DFT results

When the a-type threading dislocation in indium nitride in P6$_{3}$mc (Burgers vector 1/3⟨11-20⟩, line along [0001], glide plane (1-100), lowest core structure found, dipole array with cores 19 Å apart) is calculated with r2SCAN (remark: the same calculation in HSE06 missed its lab check; a filled level lies in the conduction band, which a lone core would probably empty), the highest filled level above the bulk valence band (with a bulk gap of 0.08 eV) is 0.62 eV and the lowest empty level above the bulk valence band (with a bulk gap of 0.08 eV) is 0.75 eV. When the gas-phase reaction SiH4 → SiH2 + H2 is calculated with ωB97M(2)//PBE0-D3(BJ), the reaction enthalpy at 298 K is 240.9 kJ/mol. We ran r2SCAN on C trapped at a vacancy of Si in Ni3Si in Pm-3m (C next to 4 Ni) and found that its shortest C-Ni distance is 1.85 Å and its distance of C from the nearest ideal Si site (a vacated one) is 1.05 Å. When the reaction ScCp2Cl* → ScCp2* + Cl* on Al/Sc-terminated Al3Sc(111) is calculated with r2SCAN+rVV10//rev-vdW-DF2 (remark: the same calculation in rev-vdW-DF2 missed its lab check), the activation barrier from the adsorbed reactant is 0.25 eV and the energy of the transition state relative to the gas-phase reactant is -1.16 eV. When an O atom (bonded to 2 Ga and 1 Zn at 1.85 to 2.04 Å) (the higher in coupling of 2 such) in non-crystalline In–Ga–Zn oxide with [In]:[Ga]:[Zn] = 1:3:2 (defect-free, quenched sample 7) is calculated with r2SCAN (remark: such values missed their lab check; a learned potential made the glass), the quadrupole coupling C_Q of ¹⁷O is 4.28 MHz and the field-gradient asymmetry η is 0.53. When the reaction O-H* + InMe3 → O-InMe2* + CH4 (first ligand exchange) on amorphous SiO$_{2}$ with a surface OH density of 4.1 nm⁻² (1.45 nm² cell) is calculated with HSE06-D3(BJ)//r2SCAN+rVV10 (remark: not checked against measurements; one patch of a glass that a learned potential made), the adsorption energy before reaction (negative if bound) is -0.80 eV, the reaction energy (from the separated reactants to the separated products) is -1.87 eV, the reaction energy (from the separated reactants to the adsorbed products, before desorption) is -1.96 eV and the desorption energy of the gaseous product is 0.09 eV. When initially bare Mo(110), after adsorbing 1.2 H per nm² (0.84 nm² cell) is calculated with RPBE//r2SCAN+rVV10 (remark: r2SCAN+rVV10 missed its lab check on level shifts), the work function is 4.40 eV and the change in work function from the unmodified surface is 0.02 eV. When an excess Tl atom in non-crystalline SiO$_{2}$ (charge +1, Fermi level at mid-gap, mean over cells' lowest sites) is calculated with PBEsol on r2SCAN geometries (remark: not checked against measurements; a learned potential made the glass), the solution energy (against bulk Tl) is 0.13 eV and the solution energy (against a free Tl atom) is -2.26 eV. We ran transition-state theory on optB88-vdW//r2SCAN+rVV10 on the reaction O-[C3H9Si]* + MoCl5 → O-MoCl4* + [C3H9Si]Cl at a full inhibitor layer of (dimethylamino)trimethylsilane (bound by SiMe3(NMe2) + H* → SiC3H9* + C2H7N; 3.9 per nm²) on amorphous Ta$_{2}$O$_{5}$ with 4.7 OH/nm² (1.27 nm² cell, gas at 10 Pa) (remark: not checked against measurements; a higher saddle may lie on the way; an unconfirmed saddle; one patch of a glass that a learned potential made; other bonds change too; the slab has a lower form; with estimated vibrations) and found that its Arrhenius activation energy of the reaction from the adsorbed state (400 °C) is 2.98 eV, its log10 of the rate constant of the reaction from the adsorbed state in s⁻¹ (400 °C) is -9.5, its log10 of the reverse rate constant in s⁻¹ (400 °C) is 6.6 and its log10 of the reaction probability per collision (400 °C) is -21.8. When a free-standing (110) film of 8 cation layers cut from monoclinic (P21/c) Hf0.5Zr0.5O2 (Hf and Zr in alternate planes, at -1.5% biaxial strain, bare) is calculated with r2SCAN+rVV10 (remark: this method missed its lab check), the change from the bulk in the spacing between cation layers 1 and 2 (counted from the face with the higher vacuum level) is -15.9 %, the change from the bulk in the spacing between cation layers 2 and 3 (counted from the face with the higher vacuum level) is 7.4 %, the change from the bulk in the spacing between cation layers 3 and 4 (counted from the face with the higher vacuum level) is -5.0 %, the change from the bulk in the spacing between cation layers 4 and 5 (counted from the face with the higher vacuum level) is 3.0 %, the change from the bulk in the spacing between cation layers 5 and 6 (counted from the face with the higher vacuum level) is -5.2 % and the change from the bulk in the spacing between cation layers 6 and 7 (counted from the face with the higher vacuum level) is 7.3 %. We ran r2SCAN+rVV10 on V(NMe2)4 adsorbed on hydroxylated α-Al2O3(0001), with 15.3 bridging OH per nm² (coverage 0.73 per nm², intact) and found that its shortest hydrogen bond (O-H···N, from the surface's H to the acceptor) is 2.27 Å, its largest change in V-N bond length on adsorption is 0.025 Å and its largest change in C-N bond length on adsorption is 0.010 Å. We ran ωB97M-V//r2SCAN+rVV10 on the ligand transfer F* + Hacac → acac* + HF, which hands acac to a top In atom (originally bonded to 6 F) on InF3(01-12) (1.17 nm² cell) (remark: r2SCAN+rVV10 missed its lab check on barriers; the barrier may be largely the molecule's release from another site; the product has a lower form) and found that its overall barrier (largest rise from any state to a later one, desorption included) is 1.44 eV. When Ti(cyclo[CCHCHCHCH])* → Ti* + cyclo[CCHCHCHCH]* on Al-terminated Al$_{3}$Ti(110) is calculated with rev-vdW-DF2, the Ti-C distance in the transition state (breaking bond) is 3.55 Å, the magnitude of the transition state's imaginary frequency (rigid slab) is 16 cm-1, the net Bader charge on the adsorbate in the transition state is -0.95 e and the zero-point correction to the forward barrier is -0.05 eV. When gaseous CoCp2 is calculated with ωB97M(2)//PBE0-D3(BJ) (remark: a ground state's spin is unsure), the energy of the quartet relative to the doublet is 133.2 kJ/mol. When NH$_{2}$ adsorbed on hydroxylated wurtzite ZnO(10-10), with 3.0 terminal OH, 3.0 bridging OH and 3.0 H$_{2}$O per nm² (coverage 0.75 per nm², intact) is calculated with r2SCAN+rVV10, the net Bader charge on the adsorbate is -0.11 e, the vacuum level shift on adsorption is -0.29 eV and the magnitude of the adsorbate's Hirshfeld spin moment is 0.69 μB. We ran PBEsol on r2SCAN+rVV10 geometries on (Be, Ta) co-doped rutile TiO$_{2}$ with 1 Be and 2 Ta on Ti sites in 8 formula units (lowest arrangement found, stress-free, space group Cm, the ideal rutile cell's axes a ≤ b) (remark: this method missed its lab check; the rutile cell is partly reconstructed) and found that its optical permittivity along a is 5.98, its optical permittivity along b is 6.23 and its optical permittivity along c is 6.79. When a threefold-coordinated Ga atom with one dangling bond and three N neighbours, near the interface between SiO$_{2}$ and the polar faces of Al$_{0.25}$Ga$_{0.75}$N (0.6 Å into the Al0.25Ga0.75N from interface 1, the metal face, (0001), of Al0.25Ga0.75N against SiO2, total charge 0, reaction: Ga• + H2 → Ga-H + H) is calculated with HSE06 (remark: one path at one site in one model; the H2 is bound to the site; the released atom ends up bonded, not free; not checked against measurements), the energy of the initial state relative to the neutral dangling bond alone and H2 in the gas is -0.23 eV, the energy of the transition state relative to the neutral dangling bond alone and H2 in the gas is 1.07 eV, the energy of the final state relative to the neutral dangling bond alone and H2 in the gas is -0.13 eV and the reaction energy from separated reactants to separated products is 1.20 eV. When the gas-phase dissociative ionization e⁻ + PMe2(NCO) → PMe(NCO) + CH3⁺ + 2 e⁻ is calculated with PBE0-D3(BJ)//ωB97X-D3(BJ) (remark: not checked against measurements), the thermochemical threshold energy at 0 K is 12.93 eV. We ran RPBE//r2SCAN+rVV10 on the etch reaction MgF2(s) + HCOOH(g) → MgF(HCOO)(g) + HF(g) of solid MgF$_{2}$ in P42/mnm (remark: only r2SCAN+rVV10 has a lab check's verdict) and found that its overall reaction energy per atom removed is 2.72 eV. We ran ωB97M-V/SMD//B3LYP-D4 on the aqueous oxidation of the Ge-Si bond of Ge(OSiH3)(SiH3)2-SiH3 (a cluster model of SiGe under its native oxide) by HO2⁻ (3 further explicit waters, etchant at 1 mol/L, multistep oxidation) (remark: this method missed its lab check; the change with temperature is unreliable; ωB97M-V's barriers for Ge and SiGe are far above those from measured etch rates) and found that its Gibbs energy barrier at 80 °C (largest rise from the reactants or any minimum reached first) is 31.1 kJ/mol and its log10 of the Eyring rate per bond in s⁻¹ (80 °C, 1 mol/L of etchant) is 8.3. When the P–H complex (P$_\text{Si}$–H$_\text{i}$) in sinoite (disilicon dinitride oxide) (charge 0, atom: P with 1 H at 1.42 Å, 1 O at 1.61 Å and 3 N at 1.69 to 1.89 Å, part of the defect) is calculated with r2SCAN, the Bader charge of P (ground state) is 3.34 e. We ran PBE0-D3(BJ) on gaseous SiH2(py) (py: pyridine) and found that its dipole moment is 6.09 D, its HOMO energy is -5.04 eV, its calculated HOMO-LUMO gap is 3.00 eV, its zero-point energy is 279.1 kJ/mol, its standard entropy at 298 K is 342 J/(mol K) and its harmonic wavenumber of the strongest infrared band is 2024 cm-1. When the reaction RuO4 → RuO3* + O* at a full inhibitor layer of 3-hexyne (bound by hexyne → C6H9* + ½ H2; 3.2 per nm²), less one molecule per cell, on bare Ru(0001) slab (1.57 nm² cell) is calculated with rev-vdW-DF2//r2SCAN+rVV10 (remark: not checked against measurements; from a constrained structure, not a true saddle), the transition-state energy (relative to the separated reactants) is -2.93 eV, the activation barrier (from the adsorbed state) is 0.33 eV and the shift of the transition-state energy by the inhibitor (inhibited less uninhibited surface, each at its best site) is 1.61 eV. We ran B2GP-PLYP-D3(BJ)//ωB97X-D3(BJ) on the reaction RuCl₂(NH₂)(g) → RuCl(NH₂)(g) + Cl(g) (remark: not checked against measurements) and found that its bond dissociation energy at 0 K is 3.18 eV.